First-principles data

| Formula | Case | Functional | Remark | Result |
|---|---|---|---|---|
| amorphous Ga-Zn oxide (Ga:Zn = 1:5) | Zn atom (bonded to 4 O at 1.95 to 2.18 Å), defect-free, quenched sample 2 | r2SCAN | such values missed their lab check; a learned potential made the glass | quadrupole coupling C_Q of ⁶⁷Zn 20.4 MHz; field-gradient asymmetry η 0.10 |
| a-InGaZnO (In:Ga:Zn = 2:1:2) | Zn atom (bonded to 6 O at 1.95 to 2.46 Å), undefected host, quenched structure no. 4 | HSE06 on r2SCAN geometries | such values missed their lab check; a learned potential made the glass | quadrupole coupling C_Q of ⁶⁷Zn -27.0 MHz |
| non-crystalline InGaZnO₄ | Zn atom (bonded to 4 O; 3.28 Å from the defect) at interstitial H (charge -1; as H on metal; nearest metals In at 1.9 Å, In at 2.0 Å, Zn at 3.3 Å, Zn at 3.3 Å and Ga at 3.3 Å) | LAK on r2SCAN geometries | such values missed their lab check; a learned potential made the glass; usually not the lowest form at this charge; the sign means little, as η is near 1 | quadrupole coupling C_Q of ⁶⁷Zn -8.9 MHz |
| In-Zn-O in the amorphous phase (In:Zn at. ratio 1:5) | Zn atom (bonded to 4 O at 1.94 to 2.02 Å), undefected host, quenched structure no. 2 | LAK on r2SCAN geometries | such values missed their lab check; a learned potential made the glass | quadrupole coupling C_Q of ⁶⁷Zn 15.5 MHz |
| amorphous In-Ga-Zn oxide (In:Ga:Zn = 3:1:2) | Zn atom (neighbours O at 1.94, 2.03 and 2.03 Å; H at 1.65 Å; nearest metal In at 3.06 Å; 1.65 Å from the defect) at interstitial H (charge -1; as H on metal; nearest metals Zn at 1.7 Å, Zn at 1.7 Å, In at 3.0 Å, In at 3.2 Å and Ga at 3.3 Å) | LAK on r2SCAN geometries | such values missed their lab check; a learned potential made the glass; the structure isn't a minimum in HSE06; usually not the lowest form at this charge; includes a lasting rearrangement of the glass | quadrupole coupling C_Q of ⁶⁷Zn -11.1 MHz; field-gradient asymmetry η 0.50 |
| amorphous In-Ga-Zn oxide (In:Ga:Zn = 1:1:2) | Zn atom (bonded to 4 O and 1 H; to 4 O without the defect; 1.93 Å from the defect) at interstitial H (charge -1; as H on metal; nearest metals Ga at 1.6 Å, Zn at 1.9 Å, Zn at 2.3 Å, In at 3.0 Å and Zn at 3.2 Å) | HSE06 on r2SCAN geometries | such values missed their lab check; a learned potential made the glass; usually not the lowest form at this charge; includes a lasting rearrangement of the glass | quadrupole coupling C_Q of ⁶⁷Zn -7.5 MHz |
| a-InGaZnO (In:Ga:Zn = 1:3:6) | Zn atom (bonded to 4 O; 3.79 Å from the defect) at an O vacancy (charge 0; the missing O was bonded to 1 Ga and 3 Zn; nearest metals Zn at 1.4 Å, Zn at 1.6 Å, Zn at 2.0 Å, Ga at 2.5 Å and Zn at 2.9 Å) | r2SCAN | such values missed their lab check; a learned potential made the glass | quadrupole coupling C_Q of ⁶⁷Zn 37.9 MHz; field-gradient asymmetry η 0.89 |
| amorphous In-Zn oxide (In:Zn = 1:1) | Zn atom (bonded to 4 O; 3.23 Å from the defect) at an O vacancy holding one H (charge -1; as H on metal; the missing O was bonded to 2 In and 1 Zn; nearest metals In at 1.6 Å, In at 1.8 Å, Zn at 2.3 Å, In at 3.2 Å and In at 3.3 Å) | r2SCAN | such values missed their lab check; a learned potential made the glass; the structure isn't a minimum in HSE06; it may ionize in a larger cell; metals trap two of the electrons, and in HSE06 such forms are almost never as stable as charge +1 | quadrupole coupling C_Q of ⁶⁷Zn 29.4 MHz; field-gradient asymmetry η 0.05 |
| a-InGaZnO (In:Ga:Zn = 4:2:3) | Zn atom (bonded to 5 O; 3.03 Å from the defect) at interstitial H (charge -1; as H on metal; nearest metals In at 2.0 Å, In at 2.0 Å, In at 2.3 Å, Zn at 3.0 Å and Zn at 3.0 Å) | LAK on r2SCAN geometries | such values missed their lab check; a learned potential made the glass; usually not the lowest form at this charge; includes a lasting rearrangement of the glass; the sign means little, as η is near 1 | quadrupole coupling C_Q of ⁶⁷Zn -12.3 MHz |
| In-Zn-O in the amorphous phase (In:Zn at. ratio 1:3) | Zn atom (bonded to 3 O and 2 H; to 4 O without the defect; 1.70 Å from the defect) at an O vacancy holding two H (charge 0; as two H on metals; the missing O was bonded to 1 In and 3 Zn; nearest metals Zn at 1.9 Å, Zn at 2.1 Å, Zn at 2.2 Å, In at 2.3 Å and Zn at 3.0 Å) | r2SCAN | such values missed their lab check; a learned potential made the glass | quadrupole coupling C_Q of ⁶⁷Zn -18.1 MHz; field-gradient asymmetry η 0.87 |
| a-InGaZnO (In:Ga:Zn = 3:1:1) | Zn atom (neighbours O at 1.96, 2.01 and 2.04 Å; H at 1.69 Å; nearest metal In at 3.10 Å; 1.69 Å from the defect) at an O vacancy holding two H (charge 0; as two H on metals; the missing O was bonded to 2 In and 2 Zn; nearest metals Zn at 1.9 Å, In at 2.2 Å, Zn at 2.5 Å, In at 2.5 Å and Zn at 3.0 Å) | r2SCAN | such values missed their lab check; a learned potential made the glass | quadrupole coupling C_Q of ⁶⁷Zn 19.0 MHz; field-gradient asymmetry η 0.83 |
| a-InGaZnO (In:Ga:Zn = 1:1:4) | Zn atom (bonded to 4 O; 3.63 Å from the defect) at interstitial H (charge -1; as a hydroxyl; nearest metals Zn at 2.5 Å, Zn at 2.5 Å, Zn at 2.5 Å, Zn at 2.6 Å and Zn at 3.1 Å) | r2SCAN | such values missed their lab check; a learned potential made the glass; metals trap two of the electrons, and in HSE06 such forms are almost never as stable as charge +1 | quadrupole coupling C_Q of ⁶⁷Zn -16.1 MHz; field-gradient asymmetry η 0.87 |
| a-InGaZnO (In:Ga:Zn = 1:2:1) | Zn atom (neighbours O at 1.96, 2.00 and 2.00 Å; H at 1.64 Å; nearest metal Zn at 2.89 Å; 1.64 Å from the defect) at an O vacancy holding two H (charge 0; as two H on metals; the missing O was bonded to 1 Ga and 3 Zn; nearest metals Zn at 1.7 Å, Zn at 1.9 Å, Zn at 1.9 Å, Ga at 2.4 Å and In at 3.5 Å) | r2SCAN | such values missed their lab check; a learned potential made the glass; includes a lasting rearrangement of the glass | quadrupole coupling C_Q of ⁶⁷Zn 16.8 MHz; field-gradient asymmetry η 0.81 |
| amorphous In-Zn oxide (In:Zn = 2:1) | Zn atom (bonded to 4 O; 3.35 Å from the defect) at an O vacancy holding one H (charge +1; as H on metal; the missing O was bonded to 3 In and 1 Zn; nearest metals Zn at 2.2 Å, In at 2.2 Å, In at 2.3 Å, In at 2.3 Å and Zn at 3.4 Å) | r2SCAN | such values missed their lab check; a learned potential made the glass | quadrupole coupling C_Q of ⁶⁷Zn 27.0 MHz; field-gradient asymmetry η 0.39 |
| In-Zn-O in the amorphous phase (In:Zn at. ratio 1:2) | Zn atom (bonded to 4 O; 3.86 Å from the defect) at an O vacancy (charge 0; the missing O was bonded to 2 In and 2 Zn; nearest metals In at 2.0 Å, Zn at 2.0 Å, Zn at 2.1 Å, In at 2.4 Å and Zn at 3.4 Å) | LAK on r2SCAN geometries | such values missed their lab check; a learned potential made the glass; it may ionize in a larger cell | quadrupole coupling C_Q of ⁶⁷Zn -16.6 MHz |
| Ga-Zn-O in the amorphous phase (Ga:Zn at. ratio 1:2) | Zn atom (bonded to 4 O at 1.88 to 2.17 Å), undefected host, quenched structure no. 2 | LAK on r2SCAN geometries | such values missed their lab check; a learned potential made the glass | quadrupole coupling C_Q of ⁶⁷Zn 27.2 MHz |
| amorphous In-Ga-Zn oxide (In:Ga:Zn = 2:2:1) | Zn atom (neighbours O at 1.88, 2.01 and 2.14 Å; H at 1.61 Å; nearest metal In at 3.27 Å; 1.61 Å from the defect) at interstitial H (charge -1; as H on metal; nearest metals Zn at 1.6 Å, In at 2.1 Å, Ga at 2.7 Å, In at 2.8 Å and In at 3.3 Å) | LAK on r2SCAN geometries | such values missed their lab check; a learned potential made the glass; usually not the lowest form at this charge; includes a lasting rearrangement of the glass | quadrupole coupling C_Q of ⁶⁷Zn -27.2 MHz; field-gradient asymmetry η 0.68 |
| a-InGaZnO (In:Ga:Zn = 1:3:2) | Zn atom (bonded to 5 O at 2.02 to 2.22 Å), undefected host, quenched structure no. 7 | HSE06 on r2SCAN geometries | such values missed their lab check; a learned potential made the glass | quadrupole coupling C_Q of ⁶⁷Zn 9.3 MHz |
| a-InGaZnO (In:Ga:Zn = 2:3:1) | Zn atom (bonded to 5 O; to 4 O without the defect; 1.64 Å from the defect) at an O vacancy (charge +2; the missing O was bonded to 2 Ga and 1 Zn; nearest metals Zn at 1.6 Å, Ga at 2.4 Å, Ga at 2.7 Å, Zn at 3.5 Å and Ga at 3.5 Å) | r2SCAN | such values missed their lab check; a learned potential made the glass; the sign means little, as η is near 1 | quadrupole coupling C_Q of ⁶⁷Zn -21.6 MHz; field-gradient asymmetry η 0.95 |
| a-InGaZnO (In:Ga:Zn = 2:1:1) | Zn atom (bonded to 5 O at 1.96 to 2.48 Å), undefected host, quenched structure no. 1 | LAK on r2SCAN geometries | such values missed their lab check; a learned potential made the glass | quadrupole coupling C_Q of ⁶⁷Zn -11.0 MHz |
| a-InGaZnO (In:Ga:Zn = 5:1:6) | Zn atom (bonded to 5 O; 2.54 Å from the defect) at interstitial H (charge -1; as H on metal; nearest metals In at 1.8 Å, Zn at 2.2 Å, Zn at 2.5 Å, Zn at 3.2 Å and In at 3.3 Å) | LAK on r2SCAN geometries | such values missed their lab check; a learned potential made the glass; usually not the lowest form at this charge | quadrupole coupling C_Q of ⁶⁷Zn 15.5 MHz |